| crystal | space group | case | theory | remark | result | observed |
|---|---|---|---|---|---|---|
| MgBe3O4 (010) surface | Cm | 7.1 Å film | PBEsol+D3(BJ) | - | IP 5.91 eV | - |
| SnGe3Si8 | P3m1 | Sb substituting for Si (site 5 of 8), 1 in 24 | GGA-PBEsol | - | substitution energy E_sub 0.78 eV | - |
| In2CS | P3m1 | - | GGA-PBE | without LO-TO splitting | highest-frequency Γ mode without LO–TO splitting 500 cm^-1 | - |
| zinc blende cadmium selenide | F-43m | - | HSE | - | computed largest spacing between adjacent energy levels near the Fermi level 1.629 eV; computed occupied-unoccupied gap 1.629 eV | band gap 1.7 eV (sphalerite, 300 K, direct) |
| CoNi2Cu | P4mm | (110) surface, 3.5 Å film | GGA-PBE | - | ⟨dNN⟩ 2.391 angstrom; slab thickness between the outermost nuclei 1.797 angstrom; smallest interatomic separation 2.317 angstrom | - |
| RbSO2F | P21/m | (001) surface, 6.8 Å film | PBE0@PBE | - | electron affinity 0.91 eV | - |
| ordered Hf0.5Zr0.5O2 | Pc | - | r2SCAN+D3(BJ)-ATM | - | alloy formation enthalpy from the Pca21 parent compounds ZrO2 and HfO2 0.025 meV per atom | - |
| ordered AlP0.6As0.4 | R3m | - | HSEsol | - | computed Eg^dir 2.963 eV | - |
| PbTiBr6 | R3 | 2D slab, 4 layers | DFT-LDA | doubtful | IP 6.90 eV | - |
| CsCl-type LiAg | Pm-3m | (110) surface, 11.1 Å film | DFT-LDA | doubtful: it includes the strain energy of another functional's geometry | γ_surf 0.81 J/m2 | - |
| Fe3Ni2 | R-3m | - | MACE-MPA-0 (machine-learned potential) | - | enthalpy of formation 0.03 eV per atom | - |
| ordered TiSi0.5Ge0.5 | Pmmm | - | MACE-MPA-0 (machine-learned potential) | - | enthalpy of formation -0.49 eV per atom | - |
| Bi2Te3 | R-3m | sheet, 3 layers | PBE+D3(BJ) | - | mh* (harmonic average over directions) 0.300 m_0 | - |
| Ba2Pd4BiAs3 | I4mm | - | SevenNet-0 (machine-learned potential) | - | bulk modulus B 35 GPa | - |
| ordered TiNCl0.5Br0.5 | Pmm2 | - | PET-MAD-S 1.6+D3(BJ) (machine-learned potential) | without LO-TO splitting | highest-frequency Γ mode without LO–TO splitting 645 cm^-1 | - |
| manganese phosphorus triselenide | C2/m | - | rev-vdW-DF2 | - | unit cell dimension a 6.298 angstrom; b-axis length 10.91 angstrom; c lattice constant 6.947 angstrom; D_calc 4.700 g/cm^3; ⟨dNN⟩ 2.323 angstrom; conventional unit-cell parameter β 107.2 ° | - |